crystal	system	functional	remark	energy of the heaped or upright form less the flat-lying form [eV]
Bi_5 supported on the 0.25 ML (2×2) phase of hcp-bound O on Ru(0001)	no chemical reaction with the support	r2SCAN+rVV10	this method missed its lab check; a larger cell may hold a lower, longer shape; the slab's magnetism may be an artefact	1.57